First-principles data

crystal  space group  case  theory  result  measured
Sr5Si3  Fmmm  -  DFT-PBE  lattice constant a 11.41 Å; lattice constant b 11.41 Å; lattice constant c 15.89 Å  -
ordered AlP0.25As0.25Sb0.5  R3m  -  DFT-PBE  lattice constant a 4.190 Å; lattice constant c 41.13 Å; density 3.643 g/cm³; mean distance to the nearest neighbour 2.516 Å; shortest distance between two atoms 2.390 Å  -
Si2CGe  P-4m2  -  DFT-PBEsol  lattice constant a 3.484 Å; lattice constant c 9.949 Å  -
Ta2O5  Pbam  -  DFT (LDA)  lattice constant a 5.639 Å; lattice constant b 11.71 Å; lattice constant c 3.533 Å  -
Al2Ir  P4/mmm  substitutional zinc impurity at the aluminum site (Zn_Al), 1 of 16 replaced  DFT-PBE  lattice constant a 4.291 Å; lattice constant c 2.813 Å; mean distance from the doped site to its 10 nearest neighbours 2.808 Å; change in volume per atom 0.093 %  -
rutile TiO2  -  substitutional vanadium impurity at the titanium site, 1 of 8 replaced  DFT-PBEsol  lattice constant a 4.588 Å; lattice constant c 2.928 Å; mean distance from the doped site to its 6 nearest neighbours 1.918 Å; change in volume per atom -0.761 %  -
In3NAs2  I-4m2  -  DFT-r2SCAN  lattice constant a 4.075 Å; lattice constant c 16.98 Å; density 5.986 g/cm³; mean distance to the nearest neighbour 2.439 Å; shortest distance between two atoms 2.284 Å  -
AlGaO3  R32  -  DFT-PBE  lattice constant a 4.941 Å; lattice constant c 13.37 Å  -
1T-FeCl2  P-3m1  -  rev-vdW-DF2  lattice constant a 3.472 Å; lattice constant c 5.819 Å; density 3.464 g/cm³; mean distance to the nearest neighbour 2.449 Å; mean spacing of the layers 5.819 Å  FeCl2 (lawrencite, R-3m): density 3.16 g/cm³ (specific gravity)
ordered MgTe0.25Se0.75  P-43m  -  DFT-PBEsol  lattice constant a 6.061 Å  -
rock-salt BaS  Fm-3m  -  DFT-PBEsol  lattice constant a 6.331 Å; density 4.434 g/cm³; mean distance to the nearest neighbour 3.165 Å; mean distance from S to its 6 nearest neighbours 3.165 Å  a = 6.363 Å (cubic), density 4.25 g/cm³ (cubic, 298 K)
HfZrW4  F-43m  Nb substituting for W, 1 in 16  DFT-PBE  lattice constant a 7.649 Å; mean distance from the doped site to its 6 nearest neighbours 2.724 Å; change in volume per atom 0.418 %  -